Simulation summary

formula, case, functional, remark, result
(110) surface of germanium with every outermost atom terminated by a single hydrogen atom, "etch step (*Ge)(*GeH)2Ge• + CH3Cl(g) → (*Ge)(*GeH)2GeCl + CH3(g) (the dangling bond taking Cl from CH3Cl), simulation cell of 1.36 nm²", r2SCAN+rVV10, -, Ge-Cl distance at the transition state (a bond that the reaction forms) 2.45 Å; scissile Cl–C bond length in the transition structure 2.13 Å; lower bound on the imaginary frequency of the transition state 347 cm-1
Si₀.₅Ge₀.₅(100) (2×1) reconstruction with one Cl on each atom of the dimers, "etch step (*Si)GeCl3 + Cl(g) → *Si• + GeCl4(g) (Cl• breaking the last Ge-Si back bond, from the Ge side; once the site has reacted with 2 Cl2), one Ge at the site coordinated before the step to Cl at 2.17, 2.17 and 2.17 Å and Si at 2.52 Å, 1.22 nm² simulation cell", r2SCAN+rVV10, includes the strain of a crowded layer; one random arrangement of the alloy, Ge-Cl separation at the saddle point (bond formed in the reaction) 2.72 Å; Ge-Si separation at the saddle point (bond broken in the reaction) 2.64 Å; lower bound on the imaginary frequency of the transition state 158 cm-1